{"compound": "cubic copper (Cu)", "space_group": "Fm-3m", "system": "aluminum impurity atom on the (111) facet, unreconstructed stepped (557) surface with 12.4 Å wide terraces and close-packed A-type steps ({100}-type microfacets), one Al every 7.6 Å along the step direction", "method": "PBEsol", "remark": "not checked against measurements", "binding energy to the step (from its best terrace site to its best step site, positive if it gathers at steps) [eV]": -0.07, "change in the step energy per length (on moving the Al from the terrace to the step) [meV/Å]": 9, "log10 of the ratio of its best step site's occupancy to its best terrace site's (dilute Boltzmann estimate at 25 °C)": -1.1, "log10 of the ratio of its best step site's occupancy to its best terrace site's (dilute Boltzmann estimate at 200 °C)": -0.7, "log10 of the ratio of its best step site's occupancy to its best terrace site's (dilute Boltzmann estimate at 400 °C)": -0.5}
{"compound": "cubic molybdenum (Mo)", "space_group": "Im-3m", "system": "ruthenium impurity atom on the (110) facet, Ru line density of one atom per 8.1 Å of ledge, unreconstructed vicinal (5 4 -1) face with ledges along [1-11] and terraces 11.5 Å across", "method": "RPBE on rescaled PBEsol geometries", "remark": "not checked against measurements", "binding energy to the step (from its best terrace site to its best step site, positive if it gathers at steps) [eV]": 0.20, "change in the step energy per length (on moving the Ru from the terrace to the step) [meV/Å]": -24, "log10 of the ratio of its best step site's occupancy to its best terrace site's (dilute Boltzmann estimate at 25 °C)": 3.3, "log10 of the ratio of its best step site's occupancy to its best terrace site's (dilute Boltzmann estimate at 200 °C)": 2.1, "log10 of the ratio of its best step site's occupancy to its best terrace site's (dilute Boltzmann estimate at 400 °C)": 1.5}
{"compound": "cubic palladium (Pd)", "space_group": "Fm-3m", "system": "cadmium impurity atom on the (111) facet, cadmium coverage of one atom per 8.2 Å of step, on unreconstructed vicinal (332) with terraces of width 12.7 Å and close-packed B steps exposing triangular microfacets", "method": "RPBE on rescaled PBEsol geometries", "remark": "not checked against measurements", "binding energy to the step (from its best terrace site to its best step site, positive if it gathers at steps) [eV]": 0.15, "change in the step energy per length (on moving the Cd from the terrace to the step) [meV/Å]": -17, "log10 of the ratio of its best step site's occupancy to its best terrace site's (dilute Boltzmann estimate at 25 °C)": 2.5, "log10 of the ratio of its best step site's occupancy to its best terrace site's (dilute Boltzmann estimate at 200 °C)": 1.5, "log10 of the ratio of its best step site's occupancy to its best terrace site's (dilute Boltzmann estimate at 400 °C)": 1.1}
{"compound": "Ru", "space_group": "P63/mmc", "system": "solute In on the (0001) surface, unreconstructed, with the B step (close-packed, with a triangular microfacet), on the vicinal (01-19) surface with terraces 10.5 Å wide on average, between A and B steps in turn, one In per 8.1 Å of step", "method": "PBEsol", "remark": "not checked against measurements", "binding energy to the step (from its best terrace site to its best step site, positive if it gathers at steps) [eV]": 0.26, "change in the step energy per length (on moving the In from the terrace to the step) [meV/Å]": -32, "log10 of the ratio of its best step site's occupancy to its best terrace site's (dilute Boltzmann estimate at 25 °C)": 4.4, "log10 of the ratio of its best step site's occupancy to its best terrace site's (dilute Boltzmann estimate at 200 °C)": 2.8, "log10 of the ratio of its best step site's occupancy to its best terrace site's (dilute Boltzmann estimate at 400 °C)": 1.9}